At the DFT-PBEsol level, KZn2Al2 (I4/mmm) shows a ΔH_f of 0.15 eV per atom. At the DFT-PBE level, MgCd2ZnO4 (No. 156) shows a ΔH_f of -1.50 eV per atom. At the DFT-PBEsol level, Hf2GeSn (R3m) shows a ΔH_f of -0.01 eV per atom. According to DFT (r2SCAN), YSc2N3 (P-3m1) has a ΔH_f of -2.07 eV per atom.